First-principles data

crystal  space group  system  method  result  experiment
C6CoCs2LiN6  Fm-3m  non-spin-polarized  r²SCAN+rVV10  density ρ 2.90 g/cm3; atomisation energy per atom 5.47 eV atom⁻¹  -
SrYCuTe3  Cmcm  -  r²SCAN+rVV10  density ρ 5.87 g/cm3; energy relative to the most stable decomposition products -21 meV per atom; atomisation energy per atom 4.41 eV atom⁻¹  -
SrAuGe (strontium gold germanide)  Imm2  -  PBE  density ρ 8.25 g/cm3; energy relative to the most stable decomposition products -34 meV per atom; atomisation energy per atom 3.49 eV atom⁻¹; DOS at the Fermi level 0.36 per eV per atom  -
CsLiHgSe2 (cesium lithium mercury selenide)  I-4m2  -  r2SCAN  density ρ 5.73 g/cm3; energy relative to the most stable decomposition products -26 meV per atom; atomisation energy per atom 2.61 eV atom⁻¹  -
BiBr (bismuth bromide)  C2/m  -  r²SCAN+D4  density ρ 6.75 g/cm3; energy relative to the most stable decomposition products 17 meV per atom  -
CeNi5As3 (cerium nickel arsenide)  Cmcm  -  r2SCAN  density ρ 8.31 g/cm3; energy relative to the most stable decomposition products -25 meV per atom; DOS at the Fermi level 0.72 per eV per atom  -
half-Heusler HfPtSn  -  -  PBE  density ρ 12.55 g/cm3; energy relative to the most stable decomposition products -172 meV per atom; atomisation energy per atom 6.00 eV atom⁻¹  -
CaAuF7 (calcium gold fluoride)  Imma  -  r2SCAN  density ρ 3.90 g/cm3; energy relative to the most stable decomposition products 12 meV per atom; atomisation energy per atom 3.36 eV atom⁻¹  -
NaCo4F10  C2/c  -  r²SCAN+U  density ρ 4.19 g/cm3; energy relative to the most stable decomposition products 39 meV per atom  -
hP12-WB2  P63/mmc  -  PBE  density ρ 12.31 g/cm3; energy relative to the most stable decomposition products 31 meV per atom; atomisation energy per atom 7.30 eV atom⁻¹; DOS at the Fermi level 0.27 per eV per atom  WB2 (hexagonal): density = 12.75 g/cm³
Rb2MnTaS4 (rubidium manganese tantalum sulfide)  P4222  -  r²SCAN+rVV10  density ρ 4.10 g/cm3; energy relative to the most stable decomposition products 134 meV per atom; atomisation energy per atom 4.49 eV atom⁻¹  -
BrF5Nb2O2  P1  -  r²SCAN+rVV10  density ρ 4.02 g/cm3; energy relative to the most stable decomposition products 81 meV per atom; atomisation energy per atom 5.43 eV atom⁻¹  -